First-principles data

| Compound | Symmetry | System | Functional | Remark | Result |
|---|---|---|---|---|---|
| Ag3 As1 Ca3 P2 | P-62m | - | AM05 | - | bulk modulus 74 GPa |
| Ge1 Si1 Sn1 | P3m1 | neutral point defect V(Ge) (next to 4 Sn), pure-element reservoirs, 24-atom supercell | DFT (LDA) | - | defect formation energy 1.6 eV |
| stannous oxide (SnO) | Pmn21 | - | PBE+D3(BJ) | - | hole mass (harmonic mean over directions) 0.854 m_e |
| MgCd2C3N6 | C2/m | (010) surface, 15.5 Å film | DFT (LDA) | doubtful: it includes the strain energy of another functional's geometry | surface energy 0.7 J/m² |
| Hf2Zr3N5 | Immm | - | PET-OMat-S (machine-learned potential) | - | shear modulus (Hill average) 131.3 GPa; Young's modulus (Hill average) 333.7 GPa; Poisson's ratio (Hill average) 0.270; longitudinal speed of sound in a polycrystal 6.545 km/s; transverse speed of sound in a polycrystal 3.672 km/s; elastic Debye temperature 532.2 K |
| Bi1 Sb1 Te1(11-20) | P3m1 | 6.6 Å thick | DFT-PBE | - | computed band gap 0.3 eV |
| MgGeN2 | R-3m | neutral N vacancy, 28-atom cell, from the pure elements | PBE+D3(BJ) | doubtful: it includes the strain energy of another functional's geometry | defect formation energy 3.7 eV |
| Ti2CoNiSi2 (titanium cobalt nickel silicide) | Pmn21 | (100) surface plane, 5.5 Å thick | DFT-PBE | - | mean distance to the nearest neighbour 2.377 Å; distance between the film's outermost nuclei 4.016 Å; shortest distance between two atoms 2.282 Å |
| tetragonal lithium indium oxide(001) | - | 7.1 Å thick | DFT-PBE | - | mean distance to the nearest neighbour 2.185 Å; distance between the film's outermost nuclei 4.862 Å; shortest distance between two atoms 2.182 Å |
| NaBaP (sodium barium phosphide) | P-62m | (10-10) surface plane, 13.6 Å thick | DFT-PBEsol | - | electron affinity 1.8 eV |
| Co3 Ge2 Mo3 Si2 | Pm | - | DFT (r2SCAN) | - | energy of formation -0.1 eV per atom |
| Mg3MnO4 (magnesium manganese oxide) | Pm-3m | point defect Cu(Mn), 1 in every 4 substituted | DFT-PBEsol | - | lattice constant a 4.243 Å; mean distance from the doped site to its 6 nearest neighbours 2.188 Å; change in volume per atom -1.378 % |